Simulation summary

Li1 Sb1 Sr1 (space group Pnma, orthorhombic) was studied in r2SCAN+rVV10, where its vibrational free energy (50 K) equals 30 meV/atom, its vibrational free energy (100 K) equals 25 meV/atom, its vibrational free energy (200 K) equals 3 meV/atom, its vibrational free energy (298 K) equals -29 meV/atom, its vibrational free energy (600 K) equals -171 meV/atom and its vibrational free energy (1000 K) equals -418 meV/atom. ZnC2O4·4H2O (space group P3_121, trigonal) was studied in r2SCAN+rVV10, where its vibrational free energy (50 K) equals 187 meV/atom, its vibrational free energy (100 K) equals 185 meV/atom, its vibrational free energy (200 K) equals 177 meV/atom, its vibrational free energy (298 K) equals 164 meV/atom, its vibrational free energy (600 K) equals 101 meV/atom and its vibrational free energy (1000 K) equals -25 meV/atom. Within r²SCAN, Cs2B12Cl12 (space group R-3) is found to have a vibrational free energy (50 K) of 79 meV/atom, a vibrational free energy (100 K) of 76 meV/atom, a vibrational free energy (200 K) of 61 meV/atom, a vibrational free energy (298 K) of 40 meV/atom, a vibrational free energy (600 K) of -58 meV/atom and a vibrational free energy (1000 K) of -241 meV/atom. As1 P1 Si1 Zn1 (space group Cc, monoclinic) was studied in r²SCAN, where its vibrational free energy (50 K) equals 46 meV/atom, its vibrational free energy (100 K) equals 44 meV/atom, its vibrational free energy (200 K) equals 30 meV/atom, its vibrational free energy (298 K) equals 8 meV/atom, its vibrational free energy (600 K) equals -102 meV/atom and its vibrational free energy (1000 K) equals -305 meV/atom. Within r2SCAN+U, Ba6 Ni5 O15 (space group R32, rhombohedral) is found to have a vibrational free energy (50 K) of 60 meV/atom, a vibrational free energy (100 K) of 57 meV/atom, a vibrational free energy (200 K) of 46 meV/atom, a vibrational free energy (298 K) of 26 meV/atom, a vibrational free energy (600 K) of -70 meV/atom and a vibrational free energy (1000 K) of -255 meV/atom. Within r2SCAN+rVV10, NaCdSb (space group Pnma) is found to have a vibrational free energy (50 K) of 18 meV/atom, a vibrational free energy (100 K) of 11 meV/atom, a vibrational free energy (200 K) of -19 meV/atom, a vibrational free energy (298 K) of -60 meV/atom, a vibrational free energy (600 K) of -230 meV/atom and a vibrational free energy (1000 K) of -516 meV/atom. Within r²SCAN, Sr2AgCuO4 (space group P4/mmm) is found to have a vibrational free energy (50 K) of 45 meV/atom, a vibrational free energy (100 K) of 43 meV/atom, a vibrational free energy (200 K) of 29 meV/atom, a vibrational free energy (298 K) of 7 meV/atom, a vibrational free energy (600 K) of -104 meV/atom and a vibrational free energy (1000 K) of -308 meV/atom. Within r2SCAN+rVV10, K2GeAs2 (space group Ibam) is found to have a vibrational free energy (50 K) of 24 meV/atom, a vibrational free energy (100 K) of 18 meV/atom, a vibrational free energy (200 K) of -7 meV/atom, a vibrational free energy (298 K) of -43 meV/atom, a vibrational free energy (600 K) of -198 meV/atom and a vibrational free energy (1000 K) of -464 meV/atom. Within r²SCAN, Hf5 N6 Sc1 (space group C2/m, monoclinic) is found to have a vibrational free energy (50 K) of 61 meV/atom, a vibrational free energy (100 K) of 59 meV/atom, a vibrational free energy (200 K) of 49 meV/atom, a vibrational free energy (298 K) of 31 meV/atom, a vibrational free energy (600 K) of -62 meV/atom and a vibrational free energy (1000 K) of -240 meV/atom. Within r²SCAN, H2 O8 Se2 Zn1 (space group P2_1/c, monoclinic) is found to have a vibrational free energy (50 K) of 108 meV/atom, a vibrational free energy (100 K) of 106 meV/atom, a vibrational free energy (200 K) of 97 meV/atom, a vibrational free energy (298 K) of 80 meV/atom, a vibrational free energy (600 K) of 0.0 meV/atom and a vibrational free energy (1000 K) of -157 meV/atom. Within r²SCAN, C2 Ta1 V1 (space group R-3m, rhombohedral) is found to have a vibrational free energy (50 K) of 74 meV/atom, a vibrational free energy (100 K) of 73 meV/atom, a vibrational free energy (200 K) of 64 meV/atom, a vibrational free energy (298 K) of 49 meV/atom, a vibrational free energy (600 K) of -31 meV/atom and a vibrational free energy (1000 K) of -192 meV/atom. Within r2SCAN+rVV10, Cd4 Se1 Te3 (space group Pmm2, orthorhombic) is found to have a vibrational free energy (50 K) of 17 meV/atom, a vibrational free energy (100 K) of 9 meV/atom, a vibrational free energy (200 K) of -23 meV/atom, a vibrational free energy (298 K) of -66 meV/atom, a vibrational free energy (600 K) of -242 meV/atom and a vibrational free energy (1000 K) of -536 meV/atom.